Computed values

Ba₂CoZnN (P4/mmm) by SCAN+rVV10 → enthalpy of formation -0.34 eV atom⁻¹
Ti₃Pd₄Si₄ (Immm) by OFR2 (remark: doubtful: it includes the strain energy of another functional's geometry) → enthalpy of formation -0.71 eV atom⁻¹
BaCaTaNbO₆ (F4̄3m) by DFT-HSE06 (remark: doubtful: it includes the strain energy of another functional's geometry) → enthalpy of formation -2.84 eV atom⁻¹
FrK2AgAu2Bi2 (C2/m) by PET-MAD-S 1.6+D3(BJ) (machine-learned potential) → enthalpy of formation -0.39 eV atom⁻¹
Te₂AsPCl₂ (Cm) by PBEsol+D3(BJ) (remark: doubtful: it includes the strain energy of another functional's geometry) → enthalpy of formation -0.29 eV atom⁻¹
Mo₃ReS₆Te₂ (Imm2) by r²SCAN+D3(BJ) → enthalpy of formation -0.70 eV atom⁻¹
KPtH₃ (P6₃/mmc) by DFT-HSE06 → enthalpy of formation -0.28 eV atom⁻¹
D019 V3Sn (P63/mmc) by MACE-MPA-0 (machine-learned potential) → enthalpy of formation -0.02 eV atom⁻¹ [experiment: V3Sn (cubic, Pm-3n): formation enthalpy = -66.9 kJ/mol (298 K)]
Ba₂Pt₄GeSb₃ (P4̄m2) by MACE-MPA-0 (machine-learned potential) → enthalpy of formation -0.80 eV atom⁻¹
ScPb2TaO6 (P4/mbm) by optB88-vdW (remark: doubtful: it includes the strain energy of another functional's geometry) → enthalpy of formation -2.71 eV atom⁻¹
ordered Ti₀.₇₅Zr₀.₂₅C (Cmmm) by DFT-HSE06 (remark: doubtful: it includes the strain energy of another functional's geometry) → enthalpy of formation -0.95 eV atom⁻¹
Ti₅Hf (Amm2) by DFT (LDA) (remark: doubtful: it includes the strain energy of another functional's geometry) → enthalpy of formation 0.06 eV atom⁻¹
Na₃Zn (Fm3̄m) by PET-OMAD-S (machine-learned potential) → enthalpy of formation 0.12 eV atom⁻¹
InSbSeTe₂ (R3m) by PET-OMAD-S+D3(BJ) (machine-learned potential) → enthalpy of formation -0.25 eV atom⁻¹
Ta8Ru3Zn (P4/mmm) by MACE-MPA-0 (machine-learned potential) → enthalpy of formation -0.19 eV atom⁻¹
AlGaSnBi2 (P4/nmm) by AM05 → enthalpy of formation 0.14 eV atom⁻¹
CdZrN₂ (P3m1) by DFT-r2SCAN → enthalpy of formation -0.93 eV atom⁻¹
TiMo3S2Se6 (P3m1) by DFT-PBEsol (remark: doubtful: it includes the strain energy of another functional's geometry) → enthalpy of formation -0.83 eV atom⁻¹
MgLi₂SiSe₄ (I4̄2m) by DFT-PBEsol → enthalpy of formation -0.95 eV atom⁻¹
ordered ZnS₀.₅Se₀.₅ (I4̄2d) by DFT-PBEsol → enthalpy of formation -0.74 eV atom⁻¹
tetradymite (Bi2STe2) (R-3m) by rev-vdW-DF2 → enthalpy of formation -0.33 eV atom⁻¹
SrIrO₃ (Imma) by DFT-r2SCAN → enthalpy of formation -1.79 eV atom⁻¹
TaRe2S4Se2 (P3m1) by vdW-DF3-opt2 (remark: doubtful: it includes the strain energy of another functional's geometry) → enthalpy of formation -0.53 eV atom⁻¹
CoPdAu2Sn4 (C2/m) by SevenNet-l3i5 (machine-learned potential) → enthalpy of formation -0.25 eV atom⁻¹